{"compound": "the gas-phase dissociative ionization e⁻ + CoCp(CNMe) → Co(CNMe)⁺ + Cp + 2 e⁻", "system": "CNMe: methyl isocyanide", "method": "r2SCAN-D4//ωB97X-D3(BJ)", "remark": "not checked against measurements", "thermochemical threshold energy at 0 K [eV]": 9.88}
{"compound": "gas-phase negative ion formation via e⁻ + ScHCl2 → ScHCl + Cl⁻", "method": "CCSD(T)//ωB97X-D3(BJ)", "remark": "not checked against measurements", "thermochemical threshold energy at 0 K [eV]": 1.82}
{"compound": "gas-phase dissociative electron attachment e⁻ + SiCl3(StBu) → SiCl3 + StBu⁻", "method": "PBE0-D3(BJ)//ωB97X-D3(BJ)", "remark": "not checked against measurements", "thermochemical threshold energy at 0 K [eV]": 1.71}
{"compound": "the gas-phase dissociative ionization e⁻ + MoF5(NH2) → MoF4(NH2) + F⁺ + 2 e⁻", "method": "PBE0-D3(BJ)//ωB97X-D3(BJ)", "remark": "not checked against measurements", "thermochemical threshold energy at 0 K [eV]": 20.53}
{"compound": "the gas-phase dissociative ionization e⁻ + ZnEt(NEt2) → Zn(NEt2)⁺ + C2H5 + 2 e⁻", "method": "ωB97M-V//ωB97X-D3(BJ)", "remark": "not checked against measurements", "thermochemical threshold energy at 0 K [eV]": 10.13}
{"compound": "dissociative electron attachment to gas-phase BiO yielding O⁻ and Bi", "method": "r2SCAN-D4//ωB97X-D3(BJ)", "remark": "not checked against measurements", "thermochemical threshold energy at 0 K [eV]": 2.19}
{"compound": "dissociative electron capture by gaseous CFBr3 to give CBr3⁻ and atomic fluorine", "method": "PBE0-D3(BJ)//ωB97X-D3(BJ)", "remark": "not checked against measurements", "thermochemical threshold energy at 0 K [eV]": 2.11}
{"compound": "the gas-phase dissociative ionization e⁻ + Si(allyl)(OMe)3 → Si(allyl)(OMe)2⁺ (rearranged) + OCH3 + 2 e⁻", "method": "ωB97M-V//ωB97X-D3(BJ)", "remark": "not checked against measurements", "thermochemical threshold energy at 0 K [eV]": 11.03}
{"compound": "dissociative electron capture by gaseous SiH2ClI to give SiHClI⁻ and atomic hydrogen", "method": "PBE0-D3(BJ)//ωB97X-D3(BJ)", "remark": "not checked against measurements", "thermochemical threshold energy at 0 K [eV]": 1.10}
{"compound": "gas-phase dissociative ionization e⁻ + InMe2(OH2) → InMe2⁺ + H2O + 2 e⁻", "method": "ωB97M-V//ωB97X-D3(BJ)", "remark": "not checked against measurements", "thermochemical threshold energy at 0 K [eV]": 6.12}
{"compound": "the gas-phase dissociative ionization e⁻ + MeSH → CH2SH + H⁺ + 2 e⁻", "system": "parent molecule: methanethiol", "method": "B2GP-PLYP-D3(BJ)//ωB97X-D3(BJ)", "remark": "not checked against measurements", "thermochemical threshold energy at 0 K [eV]": 17.51}
{"compound": "gas-phase dissociative ionization e⁻ + MoCpH(CO)3 → MoH(CO)3 + Cp⁺ + 2 e⁻", "method": "PBE0-D3(BJ)//ωB97X-D3(BJ)", "remark": "not checked against measurements", "thermochemical threshold energy at 0 K [eV]": 13.19}
{"compound": "the gas-phase dissociative electron attachment e⁻ + nPrCHO → CH3CH2CHCHO⁻ + H", "system": "parent molecule: butanal", "method": "CCSD(T)//ωB97X-D3(BJ)", "remark": "not checked against measurements", "thermochemical threshold energy at 0 K [eV]": 2.16}
{"compound": "gas-phase negative ion formation via e⁻ + SnCl3(OH) → SnCl2(OH) + Cl⁻", "method": "r2SCAN-D4//ωB97X-D3(BJ)", "remark": "not checked against measurements", "thermochemical threshold energy at 0 K [eV]": -0.07}
{"compound": "dissociative electron capture by gaseous CoCl(OH) to give Co(OH)⁻ and atomic chlorine", "method": "ωB97M-V//ωB97X-D3(BJ)", "remark": "not checked against measurements", "thermochemical threshold energy at 0 K [eV]": 3.36}
{"compound": "gas-phase ion-pair formation e⁻ + SiMe2(nBu) → SiMe2⁻ + nBu⁺ (rearranged) + e⁻", "method": "B2GP-PLYP-D3(BJ)//ωB97X-D3(BJ)", "remark": "not checked against measurements", "thermochemical threshold energy at 0 K [eV]": 9.19}